DFT results

When Pb4HfTi3O12 (I4mm, tetragonal) is calculated with HSE06, the calculated E_g (with SOC) is 3.25 eV, the crystal density is 8.19 g/cc and the energy relative to competing phases is 23 meV atom⁻¹. When Cd8ZrTi7O24 (R3) is calculated with r²SCANh, the calculated E_g (with SOC) is 3.98 eV, the crystal density is 6.20 g/cc and the energy relative to competing phases is 36 meV atom⁻¹. We ran HSE06 on Hf3TiSi4O16 (P-4m2, tetragonal) and found that its calculated E_g (with SOC) is 4.23 eV, its crystal density is 6.26 g/cc and its energy relative to competing phases is 56 meV atom⁻¹. We ran HSE06 (with r²SCAN's spin-orbit coupling added) on LaBiTc2O10 (P1, triclinic) (gap: HSE06, wavelength: 589, thickness: 500) and found that its calculated E_g (with SOC) is 3.23 eV and its calculated band gap indirectness with SOC (E_dir − E_g) is 0.01 eV.